Simulation summary

We ran PBEsol on gold on the iridium site (AuIr) (site 2 of 4) in InIr8La3 [Cm] (1 in 24) and found that its mean density of states in a window of roughly ±0.4 eV centred on EF is 0.866 states/eV per atom.
We ran SevenNet-l3i5 (machine-learned potential) on Nb2CoNi3 [P63/mmc] and found that its heat of formation is -0.21 eV/atom.
We ran r2SCAN+rVV10 on a neutral Te vacancy (next to 1 V and 2 Zr) in a sheet of ZrVTe4 (36-atom cell) (remark: doubtful) and found that its net μ_spin per cell is 10.04 μ_B.
We ran HSE06 on the (10-11) surface plane of Pb3Ca5 [P63/mcm] (13.0 Å film) and found that its mean density of states in a window of roughly ±0.2 eV centred on EF is 0.351 states/eV per atom.